Simulation summary

## Co$_{7}$Pd$_{2}$Ni$_{5}$ (P3m1, #156)
OFR2 results
average DOS within approximately ±0.4 eV of the Fermi level: 1.157 states/eV per atom
spin polarization near the Fermi level: -65.57 %
highest spin moment of any atom: 1.790 μ_B

## ZrAuIn$_{2}$ (P4/mmm, #123)
DFT (LDA) results
average DOS within approximately ±0.4 eV of the Fermi level: 0.432 states/eV per atom

## Ba$_{2}$Au$_{4}$Sn$_{3}$Sb (C222, #21), cesium substitutional on barium, 1 in every 6 substituted
SG4 results
average DOS within approximately ±0.4 eV of the Fermi level: 0.473 states/eV per atom

## HfNi$_{4}$Au (F$\bar{4}$3m, #216), cobalt substitutional on nickel, 1 in every 16 substituted
hybrid DFT (HSE06) results
average DOS within approximately ±0.4 eV of the Fermi level: 0.386 states/eV per atom
spin polarization near the Fermi level: -7.06 %
cell spin magnetic moment: 6.964 μ_B
highest spin moment of any atom: 2.033 μ_B

## SrRh$_{2}$P$_{2}$ (I4/mmm, #139), neutral interstitial phosphorus, 25 atoms per supercell
TPSS results
average DOS within approximately ±0.4 eV of the Fermi level: 0.630 states/eV per atom

## TaV$_{3}$Te$_{8}$ (P$\bar{6}$m2, #187)
r2SCAN+D3(BJ) results
average DOS within approximately ±0.4 eV of the Fermi level: 0.426 states/eV per atom
spin polarization near the Fermi level: 40.28 %
highest spin moment of any atom: 1.413 μ_B

## Mg$_{3}$TiRh$_{4}$ (P4/mmm, #123), gold substitutional on rhodium, 1 in every 16 substituted
BEEF-vdW results
average DOS within approximately ±0.4 eV of the Fermi level: 0.351 states/eV per atom

## Zr5Sb3As (P63/mcm)
DFT (LDA) results
average DOS within approximately ±0.4 eV of the Fermi level: 0.571 states/eV per atom

## Sn$_{2}$AgAu$_{3}$In$_{2}$Bi$_{2}$ (P3m1, #156)
DFT (r2SCAN) results
average DOS within approximately ±0.4 eV of the Fermi level: 0.384 states/eV per atom

## AuAg$_{7}$ (Fm$\bar{3}$m, #225), platinum substitutional on silver (next to 12 Ag), 1 in every 28 substituted
hybrid DFT (HSE06) results
average DOS within approximately ±0.4 eV of the Fermi level: 0.227 states/eV per atom

## HfTa$_{3}$C$_{3}$ (R3m, #160), tungsten substitutional on tantalum (site 3 of 3), 1 in every 12 substituted
BLYP results
average DOS within approximately ±0.4 eV of the Fermi level: 0.395 states/eV per atom

## TaSi$_{2}$ (P3$_{2}$12, #153), iron substitutional on tantalum, 1 in every 9 substituted
hybrid DFT (HSE06) results
average DOS within approximately ±0.4 eV of the Fermi level: 0.216 states/eV per atom

## NbS (P-3m1)
r2SCAN+rVV10 results
average DOS within approximately ±0.4 eV of the Fermi level: 0.599 states/eV per atom

## Nb$_{4}$SeS$_{11}$ (Pm, #6)
r2SCAN+D3(BJ) results
average DOS within approximately ±0.4 eV of the Fermi level: 0.224 states/eV per atom

## Pt2Sn3 (R-3c), Bi substituting for Sn, 1 in 18
r2SCAN+SOC results
average DOS within approximately ±0.4 eV of the Fermi level: 0.373 states/eV per atom

## Pt$_{3}$Ni (P$\bar{6}$m2, #187)
r2SCAN+rVV10 results
remark: doubtful: the run may have ended in a false, metastable or unconverged electronic or spin state
average DOS within approximately ±0.4 eV of the Fermi level: 1.117 states/eV per atom
spin polarization near the Fermi level: -42.44 %
highest spin moment of any atom: 1.122 μ_B

## Sr$_{3}$LaFe$_{4}$O$_{12}$ (Im$\bar{3}$m, #229), neutral strontium-site vacancy, 40 atoms per supercell
DFT (PBEsol) results
average DOS within approximately ±0.4 eV of the Fermi level: 0.279 states/eV per atom
highest spin moment of any atom: 2.565 μ_B

## Nb4AgAu11 (Cm), far pair
MS-B86bl results
average DOS within approximately ±0.4 eV of the Fermi level: 0.542 states/eV per atom

## Sc$_{2}$IrAg (Fm$\bar{3}$m, #225), neutral silver-site vacancy, 32 atoms per supercell
hybrid DFT (HSE06) results
average DOS within approximately ±0.4 eV of the Fermi level: 0.476 states/eV per atom

## Ti$_{6}$TaSiC$_{4}$ (P$\bar{6}$m2, #187)
DFT (LDA) results
average DOS within approximately ±0.4 eV of the Fermi level: 0.467 states/eV per atom

## RuZnSn$_{4}$ (I4/mcm, #140)
MS-B86bl results
remark: doubtful
average DOS within approximately ±0.4 eV of the Fermi level: 0.299 states/eV per atom

## OsO$_{2}$Cl$_{2}$, isolated sheet
HSE12s+SOC results
remark: doubtful: the cells may be in different spin or electronic states, so their differences needn't come from the stated change
average DOS within approximately ±0.4 eV of the Fermi level: 0.323 states/eV per atom

## MgTiCu$_{4}$ (F$\bar{4}$3m, #216), neutral titanium-site vacancy, 24 atoms per supercell
DFT (PBEsol) results
average DOS within approximately ±0.4 eV of the Fermi level: 0.657 states/eV per atom

## Ti$_{5}$InGa$_{2}$ (I4/mcm, #140), neutral indium on the titanium site (11-fold site), 32 atoms per supercell
DFT (r2SCAN) results
average DOS within approximately ±0.4 eV of the Fermi level: 1.058 states/eV per atom